First-principles data

Crystal & Space group & Theory & Surface energy of the lowest termination of the easiest face [J/m²] & Work function of the lowest termination of the easiest face [eV] \\
\hline
Pd$_3$Te$_2$ & Cmcm & r2SCAN meta-GGA & 0.41 & 4.67 \\